Calculated properties

WC predicts that a neutral Al-on-Cu antisite defect (AlCu) in AuCuAl4 [Cccm] (36-atom cell) has a density of states within about 0.4 eV of the Fermi level of 0.324 states/eV per atom.

r2SCAN predicts that Pt2Al3 [P-3m1] has a density of states within about 0.4 eV of the Fermi level of 0.175 states/eV per atom.

r2SCAN predicts that Cu substituting for Mn in MnZnS2 [P4/mmm] (1 in 8) has a density of states within about 0.4 eV of the Fermi level of 0.187 states/eV per atom, a spin polarisation near the Fermi level of 34.65 %, a net spin moment of the cell of 32.67 μB and a largest spin moment on one atom of 4.116 μB.

PBE gives a neutral Ta-on-Nb antisite defect (TaNb) (site 2 of 2) in TaNb3C4 [P-6m2] (32-atom cell) a density of states within about 0.4 eV of the Fermi level of 0.403 states/eV per atom.

PBEsol predicts that a neutral In vacancy defect (VIn) (6-fold site) in Ni3In2S2 [R-3m] (28-atom cell) has a density of states within about 0.4 eV of the Fermi level of 0.513 states/eV per atom.

PBEsol gives NbPt2Si3 [Pmc2_1] a density of states within about 0.4 eV of the Fermi level of 0.306 states/eV per atom.

optB88-vdW predicts that Ta replacing Hf (TaHf) (next to 6 Te) in HfSeTe [P-6m2] (25% Ta) has a density of states within about 0.4 eV of the Fermi level of 0.529 states/eV per atom.

PBEsol gives a neutral Zr-on-Hf antisite defect (ZrHf) in Hf2ZrCN2 [P-3m1] (24-atom cell) a density of states within about 0.4 eV of the Fermi level of 0.281 states/eV per atom.

r2SCAN gives SnGe [F-43m] (remark: doubtful) a density of states within about 0.4 eV of the Fermi level of 0.038 states/eV per atom.

PBEsol predicts that HfZr4C2N3 [Cm] has a density of states within about 0.4 eV of the Fermi level of 0.243 states/eV per atom.

BLYP gives Ge3C2S2 [P3] (remark: doubtful: the cell's symmetry or starting geometry may have kept it from a lower structure) a density of states within about 0.4 eV of the Fermi level of 0.193 states/eV per atom.

PBEsol gives Mg4P2Se [P4/mmm] a density of states within about 0.4 eV of the Fermi level of 0.383 states/eV per atom.